Calculated properties

When F_Te in cubic ZnTe [No. 216] is calculated with r2SCAN+rVV10 with HSE06 band edges, the (1−/1+) transition level above the valence band is 1.25 eV and the (1−/1+) transition level below the conduction band is 1.07 eV.
We ran HSE06 hybrid DFT on a (111)-oriented cubic AlNb4Te4Se4 surface [No. 216] (Nb termination above 3 Se, from the bulk band edges) and found that its E_vac − E_CBM is 3.59 eV.